Calculated properties

Compound & Space group & System & Functional & Remark & Substitutional energy [eV] \\
\hline
PdTl2F6 & P-3m1 & In substituting for Tl, 1 in 6 & r2SCAN+rVV10 & - & 0.32 \\
AlCoMn2 & F-43m, No. 216 & substitutional Li on the Al site (LiAl), 1 out of 8 & PET-OMat-S (machine-learned potential) & - & 1.79 \\
La3Ir8In & Cm & Au substituting for Ir (site 2 of 4), 1 in 24 & r2SCAN+SOC & doubtful: it includes the strain energy of another functional's geometry & -0.28 \\
GeNaO5Sb & C2/c, No. 15 & substitutional S on the O site (SO) (site 2 of 3), 1 out of 20 & DFT-PBEsol & - & 2.96 \\
CaInPd & P31m, No. 157 & substitutional Pt on the Pd site (PtPd) (next to 3 Ca and 6 In), 1 out of 9 & r2SCAN+SOC & doubtful: it includes the strain energy of another functional's geometry & -0.41 \\
Cu2O8Ti3 & C2/m, No. 12 & substitutional Nb on the Ti site (NbTi) (site 1 of 2), 1 out of 6 & DFT-HSE06 & not the ground state; doubtful: it includes the strain energy of another functional's geometry & 1.78 \\
Ag4ScTi & P4/mmm, No. 123 & substitutional Pt on the Ag site (PtAg) (next to 5 Ag, 4 Sc and 1 Ti), 1 out of 16 & MS0 & doubtful: it includes the strain energy of another functional's geometry & -1.44 \\
AsTeU & P4/nmm, No. 129 & substitutional P on the Te site (PTe), 1 out of 8 & PET-OMat-S (machine-learned potential) & - & 0.26 \\